HfZr2C2N (space group P-3m1, No. 164) was studied in DFT-r2SCAN, where its resistivity times mean free path, ρλ (along c) equals 23.61 10⁻¹⁶ Ω m².
NiPdMg2 (space group P4/mmm, No. 123) was studied in DFT-r2SCAN, where its resistivity times mean free path, ρλ (along c) equals 8.339 10⁻¹⁶ Ω m².
Rh2LaB2N (space group I4/mmm, No. 139) was studied in DFT-r2SCAN, where its resistivity times mean free path, ρλ (along c) equals 19.29 10⁻¹⁶ Ω m².
Within DFT-r2SCAN, NbHf2C2 (space group R-3m, No. 166) is found to have a resistivity times mean free path, ρλ (along c) of 13.18 10⁻¹⁶ Ω m².
Within DFT-r2SCAN, PtCaAs (space group P-6m2, No. 187) is found to have a resistivity times mean free path, ρλ (along c) of 24.78 10⁻¹⁶ Ω m².
NbRhAl2 (space group P4/mmm) was studied in DFT-r2SCAN, where its resistivity times mean free path, ρλ (along c) equals 17.78 10⁻¹⁶ Ω m².
Within DFT-r2SCAN, Zr5In (space group P-62m) is found to have a resistivity times mean free path, ρλ (along c) of 19.13 10⁻¹⁶ Ω m².
Ir2B (space group P6_3/mmc, No. 194) was studied in DFT-PBEsol, where its resistivity times mean free path, ρλ (along c) equals 8.044 10⁻¹⁶ Ω m².